Calculated properties

HgAl2Te4 (I-42m), carriers: holes; HSE06 with spin-orbit coupling where it matters, at 300 K; valence-band DOS effective mass md* from HSE06 0.38 mₑ
Hf11N12 (R-3m); r²SCAN; density ρ 13.06 g/cm^3; formation energy with respect to competing phases 121 meV atom⁻¹; atomisation energy per atom 7.39 eV atom⁻¹; DOS at EF 0.30 per eV per atom
Sc3TaO7 (No. 20); HSE06; calculated smallest direct gap 5.22 eV; calculated band gap including spin-orbit coupling 5.07 eV
PdAs2 (Pa-3), (110) surface; r²SCAN; work function Φ 4.77 eV
CaFeO4 (No. 141); r²SCAN; density ρ 3.27 g/cm^3; formation energy with respect to competing phases 77 meV atom⁻¹; atomisation energy per atom 4.84 eV atom⁻¹
Ca2CdO3 (C2/m); G0W0 with the Bethe-Salpeter equation (from r²SCAN) (remark: estimated for the indirect exciton, with the direct one at 4.41 eV); calculated optical energy gap from BSE on top of G0W0 4.14 eV
Sr7LuMn8Se8O48 (P1); r²SCAN+U; bulk modulus B0 122 GPa
(001) Th3SnO7 surface (No. 129); r²SCAN; surface energy 0.12 J m⁻²
quaternary Heusler MnCoRhSn (F-43m); r²SCAN; modulus of elasticity in shear 76 GPa; Young's modulus 197 GPa
Mg15TiV4O20 (No. 2); r²SCAN+U; volume 9.5 Å3/atom
KAlTe2 (No. 140); r²SCAN+rVV10; volume 31.7 Å3/atom
IrSiP (No. 31); r²SCAN; formation energy per atom -0.64 eV atom⁻¹
Sr4Ca6(O2)(PO4)6 (No. 147); derived from HSE06, and from the study of self-trapping (r²SCAN, with the carrier's self-interaction removed); calculated band-gap energy reduced by the depth of the small hole polaron level 1.62 eV
ZrRhAs (No. 186); r²SCAN; calculated band gap 0.54 eV
BaO (No. 216); r²SCAN+rVV10; magnetic moment per atom 0.00 μB/atom
KBa11Mn23BP24 (No. 8); r²SCANh; density ρ 4.54 g/cm^3; formation energy with respect to competing phases 35 meV atom⁻¹
(100) Cs3NaCu2Te2S surface (No. 63); r²SCAN; surface energy 0.18 J m⁻²
Al2Si2Te7 (No. 5); a fit to the RPA's screening (on r²SCAN's bands); screening parameter μ 1.13 Å⁻¹
Fe2Ge (Pbcm); r²SCAN; modulus of elasticity in shear 35 GPa; Young's modulus 96 GPa
MgCo8CdB8 (P2/c); r²SCAN; formation energy per atom -0.21 eV atom⁻¹
Pd3SnGeSb (Pnma); r²SCAN; density ρ 9.29 g/cm^3; atomisation energy per atom 4.06 eV atom⁻¹; DOS at EF 0.364 per eV per atom
NaBiS2 (C2/m); r²SCAN+rVV10; formation energy per atom -0.89 eV atom⁻¹
WNiB (C2/m), (201) surface, no spin; r²SCAN; surface energy 3.37 J m⁻²
PbTcO3 (No. 20); HSE06; calculated band gap 2.52 eV